Calculated properties

We ran HSE06 on InBH<sub>4</sub> (space group Cmcm) and found that its theoretical lowest direct bandgap is 3.49 eV.
We ran r2SCAN+rVV10 on LiAc2AgAs2Te (space group R3m) and found that its shear elastic modulus is 28 GPa and its Young's modulus (Y) is 71.6 GPa.
We ran r2SCAN+U+rVV10 on Bi<sub>3</sub>NiO<sub>6</sub> (space group P-1) and found that its E<sub>form</sub> is -1.26 eV/atom.
When Nb5CuB3 (space group C2/m) is calculated with r²SCAN, the ρ<sub>calc</sub> is 7.96 g/cc, the energy relative to the most stable decomposition products is 46 meV per atom, the energy of cohesion is 6.62 eV/atom and the density of states at the Fermi level is 0.33 per eV per atom.
When SbSe<sub>3</sub> (space group P2<sub>1</sub>) is calculated with r2SCAN+rVV10, the E<sub>form</sub> is -0.12 eV/atom.
When Be<sub>4</sub>SnS<sub>4</sub> (space group Pm) is calculated with r2SCAN+rVV10, the ρ<sub>calc</sub> is 3.23 g/cc, the energy relative to the most stable decomposition products is 202 meV per atom, the energy of cohesion is 4.38 eV/atom and the density of states at the Fermi level is 0.09 per eV per atom.
When Ga<sub>4</sub>GeSb<sub>2</sub>Se (space group I-42m) is calculated with r2SCAN+rVV10, the shear elastic modulus is 35 GPa and the Young's modulus (Y) is 87 GPa.
We ran r2SCAN+DMFT at 600 K with a fixed double counting on Ir3V2O10 (space group P42/mnm) (double counting: fixed, bands: r2scan, kelvin: 600) and found that its magnetic-ion contribution to the states at the poorer edge of the DMFT gap (0 if there is no gap or a wide band sets it) is 0.00 %.
We ran r²SCAN on BaTi5GaN2 (space group P-1) and found that its E<sub>form</sub> is -1.05 eV/atom.
When TlNiO<sub>3</sub> (space group Pnma) (double counting: following, bands: r2scan, kelvin: 600) is calculated with r2SCAN+DMFT at 600 K, paramagnetic, the charge gap of the paramagnetic DMFT solution is 0.0 eV, the largest screened local moment along one axis from paramagnetic DMFT is 0.60 μ_B and the largest single-axis instantaneous local moment from dynamical mean-field theory is 1.37 μ_B.
When LaYIrO5 (space group Pnma) is calculated with r²SCAN, the volume per atom is 14.5 Å³/atom.
We ran r2SCAN+U on Li<sub>3</sub>Cu<sub>3</sub>MgNiO<sub>8</sub> (space group R-3m) and found that its net spin moment is 0.50 μ_B/atom.
When CaCuO2 (space group P4/mmm) is calculated with r2SCAN+U, the net magnetic moment per magnetic atom with unconstrained spin directions is 0.00 μ_B.
When Ca<sub>2</sub>CuNiN<sub>2</sub> (space group P4<sub>2</sub>/mnm) (u: 6.5, double counting: fixed, bands: pbesol, kelvin: 600) is calculated with PBEsol+DMFT at 600 K with U = 6.5 eV and a fixed double counting, paramagnetic, the charge gap of the paramagnetic DMFT solution is 0.0 eV, the largest screened local moment along one axis from paramagnetic DMFT is 0.65 μ_B and the largest single-axis instantaneous local moment from dynamical mean-field theory is 1.09 μ_B.
We ran HSE06 on Li2CoP4O12 (space group P-1) and found that its net spin moment is 0.00 μ_B/atom.
We ran r²SCAN on ScGa<sub>3</sub>N<sub>4</sub> (space group P3m1) and found that its volume per atom is 12.1 Å³/atom.